First-principles data

At the DFT (r2SCAN) level, tetragonal Ge3 Ru6 Si1 W2 in I4mm, #107 shows a ΔHf of -0.20 eV per atom.
At the DFT (r2SCAN) level, a neutral V vacancy in SrTiVO5 in C2/c (32-atom cell) shows a near-Fermi-level density of states (DOS, window half-width ≈ 0.4 eV) of 0.094 states/eV per atom, a spin polarisation of the electronic states near the Fermi level of -87.79 %, a total spin moment per cell of 1 μ_B and a highest spin magnetic moment among all atomic sites of 0.210 μ_B.
At the optB88-vdW level, hexagonal Mo1 N2 Zn1 in P6_3mc, #186 (remark: doubtful: it includes the strain energy of another functional's geometry) shows a ΔHf of -0.44 eV per atom.
According to DFT (LDA), a free-standing 2D crystal of Ca1 I1 Mg1 Sb1 has a conduction band minimum below the vacuum level of 3.89 eV.
At the LC-ωPBE level, diamond cubic Si in Fd-3m shows a computed max. energy gap near EF of 5.326 eV and a computed highest occupied to lowest unoccupied eigenvalue gap of 5.326 eV. When it is measured, the band gap is 1.12 eV (adamantine, 300 K).
At the hybrid DFT (HSE06) level, the (1 0 0) surface plane of orthorhombic Ca1 Mn1 O1 S1 in Cmc2_1, #36 (9.4 Å film) (remark: not the ground state) shows a surface energy per unit area of 0.85 J/m^2.
According to DFT (r2SCAN), a Hf_Zr center in tetragonal Ni4 P2 Zr1 in P4_2/mnm, #136 (1 in 4) has a ΔE_sub of 0.33 eV.
According to hybrid DFT (HSE06), a free-standing 2D crystal of rhombohedral Cr1 Mn3 Te8 in R-3m, #166 (2 layers) has a near-Fermi-level density of states (DOS, window half-width ≈ 0.2 eV) of 0.278 states/eV per atom, a spin polarisation of the electronic states near the Fermi level of 60.89 % and a highest spin magnetic moment among all atomic sites of 3.972 μ_B.